aminated m-HfO2(001) with 3.8 bridging NH2/nm² and 3.8 bridging OH/nm², reaction N-H* + MoO2Cl2 → N-MoO2Cl* + HCl, cell footprint 1.06 nm², gas pressure set to 10 Pa
functional: transition-state theory on ωB97M-V//r2SCAN+rVV10
remark: not checked against measurements; the slab has a lower form
Arrhenius activation energy of desorption of the gaseous product (250 °C): 0.48 eV
log10 of the rate constant of desorption of the gaseous product in s⁻¹ (250 °C): 11.1

bare TiN(100), MoCl5 adsorbed on a full inhibitor layer of acetone (bound by acetone → C3H5O* + ½ H2; 3.4 per nm²), 1.78 nm² cell, gas at 10 Pa
functional: transition-state theory on rev-vdW-DF2//r2SCAN+rVV10
remark: not checked against measurements; with estimated vibrations
log10 of the equilibrium fractional coverage by the intact molecule, ignoring reactions (400 °C): -0.4

bare tungsten(110), reaction AlCl3 → AlCl2* + Cl* at a full inhibitor layer of aniline (bound by aniline → C6H6N* + ½ H2; 2.7 per nm²), less one molecule per cell,, 1.48 nm² periodic slab model
functional: optB88-vdW//r2SCAN+rVV10
remark: not checked against measurements
transition-state energy (relative to the separated reactants): -2.97 eV
activation barrier (from the adsorbed state): 0.13 eV
reaction energy (from the separated reactants to the adsorbed products): -3.03 eV

bare Ir(111) vs. amorphous Si3N4 (4.3 nm⁻² NH2, 4.3 nm⁻² NH), initial uptake of MoF6 with no inhibitor, 10 Pa precursor partial pressure
functional: transition-state theory on rev-vdW-DF2//r2SCAN+rVV10 (no better than guessing on published processes)
remark: this method missed its lab check on sticking probabilities; first steps on ideal surfaces, not a film's selectivity; one patch of a glass that a learned potential made; the limits are for a further step that takes 1 s or no time; the slab has a lower form; this approach missed its lab check on selectivity; uptake on Ir(111) is rough
lower limit of log10 of the uptake rate on Ir(111) over that on Si3N4 (250 °C): -13.8
lower limit of log10 of the uptake rate on Ir(111) over that on Si3N4 (400 °C): -13.1
lower limit of log10 of the uptake rate on Ir(111) over that on Si3N4 (550 °C): -12.7
upper limit of log10 of the uptake rate on Ir(111) over that on Si3N4 (250 °C): -1.8
upper limit of log10 of the uptake rate on Ir(111) over that on Si3N4 (400 °C): -1.1
upper limit of log10 of the uptake rate on Ir(111) over that on Si3N4 (550 °C): -0.7

a-SiO2 (4.1 OH/nm²), reaction O-[C3H9Si]* + NiCp2 → O-Ni(C5H5)* + [C3H9Si]C5H5 (NiCp2 = bis(cyclopentadienyl)nickel) at a full inhibitor layer of (dimethylamino)trimethylsilane (bound by SiMe3(NMe2) + H* → SiC3H9* + C2H7N; 2.8 per nm²), less one molecule per cell,, cell footprint 1.45 nm², gas pressure set to 10 Pa
functional: transition-state theory on optB88-vdW//r2SCAN+rVV10
remark: not checked against measurements; a higher saddle may lie on the way; an unconfirmed saddle; one patch of a glass that a learned potential made; the slab has a lower form; with estimated vibrations
log10 of the rate constant of the reaction from the adsorbed state in s⁻¹ (250 °C): -20.5

amorphous Si2N2O with 1.7 NH2, 3.4 OH and 3.4 NH per nm², reaction O-H* + Ru(PhEt)(Et-chd) → O-Ru(PhEt)(Et-chd·H)* (Ru(PhEt)(Et-chd) = (1-ethyl-1,4-cyclohexadiene)(ethylbenzene)ruthenium), 1.18 nm² cell
functional: r2SCAN+rVV10
remark: not checked against measurements; its edge-sharing tetrahedra may be unusually reactive; one patch of a glass that a learned potential made; the slab has a lower form
reaction energy (from the separated reactants to the adsorbed products): -0.53 eV

amorphous RuO2 film on Ru(0001) bearing 3.8 OH/nm² (model of the native oxide on Ru), reaction O-H* + Mo(NtBu)2(NMe2)2 → O-Mo(NtBu)(NHtBu)(NMe2)2* (Mo(NtBu)2(NMe2)2 = bis(tert-butylimido)bis(dimethylamido)molybdenum), 1.57 nm² periodic slab model
functional: optB88-vdW//r2SCAN+rVV10
remark: not checked against measurements; its electronic state is in doubt; one patch of a glass that a learned potential made
reaction energy (from the separated reactants to the adsorbed products): -2.66 eV

Ru(0001), with a quarter layer of O in hcp hollows (2×2), reaction O-[C3H9Si]* + Hf(NMe2)4 → O-Hf(NMe2)3* + [C3H9Si]NMe2 (Hf(NMe2)4 = tetrakis(dimethylamido)hafnium) at a full inhibitor layer of (dimethylamino)trimethylsilane (bound by SiMe3(NMe2) → SiC3H9* + C2H6N*; 1.1 per nm²), 1.76 nm² cell
functional: optB88-vdW//r2SCAN+rVV10
remark: not checked against measurements
reaction energy (from the separated reactants to the adsorbed products): -2.03 eV